DFT results

wz-AlN:Li,Hf with 12.5% Li and 25% Hf as percentages of all cation sites, zero external stress, random alloy modelled by one Al30Hf12Li6N48 SQS by GGA-PBEsol (remark: the same calculation in r2SCAN+rVV10 missed its lab check) -> kt2 (electromechanical coupling) 36.1 %
bare hexagonal La2O3(0001), reaction La* + CH3OH(g) → La(OCH3)* + H* (on O) at a top La atom (originally bonded to 6 O), 1.20 nm² cell by ωB97M-V//r²SCAN+rVV10 (remark: not checked against measurements) -> ligand-uptake reaction energy -1.02 eV
clean Ru(0001), reaction [C5H7O2]* + Ru(cymene)(chd) → [C5H7O2]Ru(cymene)* + chd (Ru(cymene)(chd) = (1,3-cyclohexadiene)(p-cymene)ruthenium) at a full inhibitor layer of acetylacetone (enol) (bound by Hacac → C5H7O2* + ½ H2; 2.5 per nm²), less one molecule per cell,, A = 1.57 nm² per cell by rev-vdW-DF2//r²SCAN+rVV10 (remark: not checked against measurements; from a constrained structure, not a true saddle; the true top may be higher) -> energy of the transition state with respect to the separated reactants 0.55 eV, activation energy from the adsorbed state 1.42 eV
MgO(111) hydroxylated to 13.1 bridging OH per nm², reaction O-H* + SiMe3(NMe2) → O-SiMe3* + HNMe2 (first ligand exchange), A = 0.91 nm² per surface cell by RPBE//r²SCAN+rVV10 (remark: r2SCAN+rVV10 missed its lab check on barriers; a lower path may exist; other bonds change too; the saddle covers only part of the step) -> activation barrier relative to the adsorbed state 2.25 eV, E_TS − E(separated reactants) 2.67 eV, reverse barrier from the adsorbed products 2.52 eV, overall kinetic barrier for reaction and desorption (largest cumulative climb between any state and a later one) 2.67 eV
Ce-doped tetragonal Hf0.5Zr0.5O2 (P42/nmc) with 3.12% of the cation sites substituted, zero external stress, random alloy modelled by one Zr16Hf15CeO64 SQS by LDA (remark: the same calculation in r2SCAN+rVV10 missed its lab check; functionals disagree widely) -> average clamped static dielectric constant 45.1, lowest principal static dielectric constant at constant strain 20.0, intermediate principal component of the static permittivity tensor (clamped) 56.2, largest principal static dielectric constant at fixed strain 59.2
chlorinated α-Al2O3(0001), with 5.1 terminal Cl and 5.1 bridging OH per nm², etch step *AlCl + *O + HF(g) + H2O(g) → *AlCl-F + *O-H + H2O(g) (HF splitting its H-F bond over AlCl and O, with H2O as the proton's relay), 1.37 nm² cell by r²SCAN+rVV10 (remark: not checked against measurements; a barrierless path may exist; a higher saddle may lie on the way; the saddle covers only a later part of the step; the saddle covers only part of the step) -> reverse barrier from the adsorbed products 0.56 eV
monoclinic ZrO2 (P21/c), Mn on Zr's site by DD-RSH-CAM (remark: less sure for a partly filled d or f shell; the carriers may be the host's own; a charge may not be stable; this method missed its lab check) -> (3+/+) level relative to the valence band maximum 1.36 eV, (3+/+) level's depth below the conduction band minimum 4.93 eV
gaseous GaMe2(OSiH3), name: dimethyl(siloxo)gallium by ωB97M-V//ωB97X-D3(BJ) (remark: not checked against measurements) -> vertical IE 9.94 eV, AIE 9.16 eV, EA (adiabatic) 0.25 eV, anion VDE 1.30 eV